Computed values

rev-vdW-DF2 predicts that B* on Al-terminated Al3Ta(110) (* = surface-bound atom) (remark: this method missed its lab check) has a ΔEf [BH3(g)/H2(g) reference] of 0.54 eV.
ωB97M-V//r²SCAN+rVV10 gives the reaction Ga(CH3)3(g) → Ga(CH3)2* + CH3* (dissociative adsorption; Ga(CH3)2 goes to the N atom and CH3 to the Ga atom) at two top atoms that surface each other across a trough (bare Ga and bare N) on clean GaN (10-10) facet (slab model with a 1.32 nm² lateral cell) (remark: r2SCAN+rVV10 missed its lab check on barriers) an activation energy from the adsorbed state of 0.03 eV, a ΔETS with reactants at infinite separation as reference of -1.72 eV and an activation energy for the back reaction of 0.35 eV.
PBEsol on HSE06 geometries predicts that the vacancy-H pair (v_O–H_i) in α-Al2O3 (R-3c, no. 167) (charge 0, spin 1/2, about C1 symmetry, nucleus: O with 4 Al at 1.85 to 1.96 Å, 1.87 Å from the atom with the most spin) (remark: this charge is never the stable one) has an isotropic ¹⁷O hyperfine constant A_iso of -46.7 MHz, an electron–nuclear dipolar coupling constant T for ¹⁷O (A∥ = A_iso + 2T) of -3.51 MHz, a ¹⁷O quadrupole coupling constant of 2.20 MHz and an atomic spin population (Voronoi partitioning) of 0.030 electrons.
RPBE//rev-vdW-DF2 gives SiH2Br* on Si-terminated Mo3Si(110) (remark: the same calculation in rev-vdW-DF2 missed its lab check) a formation energy w.r.t. SiH4(g) + HBr(g) + H2(g) of -1.40 eV.
HSE06 hybrid DFT predicts that a Ga vacancy near the interface of Al2O3 on GaN(0001) (1.6 Å into GaN from interface 2, N-polarity (000-1) face of GaN touching Al2O3, 4 bonds to N) (remark: one site in one model) has a spin-only total magnetic moment of the supercell, charge state -3 of 0.00 μB and a R_min(N-N) across the vacancy (charge -3) of 3.45 Å.
B2GP-PLYP-D3(BJ)//ωB97X-D3(BJ) gives the gas-phase dissociative ionization e⁻ + Mo(CO)5(CNMe) → Mo(CO)4(CNMe)⁺ + CO + 2 e⁻ (CNMe: methyl isocyanide) (remark: not checked against measurements) a thermochemical threshold at 0 K of 9.31 eV.
CCSD(T)//PBE0-D3(BJ) gives the gas-phase reaction YBr3 + H2O → YBr2(OH) + HBr (remark: not checked against measurements) an enthalpy of reaction at 298 K of 38.6 kJ mol⁻¹.
ωB97X-D3(BJ) gives gaseous Ni(N2)⁺ (doublet, cation of: (dinitrogen)nickel) a Ni–N distance (center to ligand) of 1.963 Å.